Calculated properties

antifluorite Be2B / r²SCAN+D4 / second-order elastic constant C33: 274 GPa / second-order elastic constant C44: 145 GPa / second-order elastic constant C66: 145 GPa
ZnWO4 (P2/c) / vdW-DF-cx / second-order elastic constant C33: 285 GPa / second-order elastic constant C44: 68.3 GPa / second-order elastic constant C66: 30.1 GPa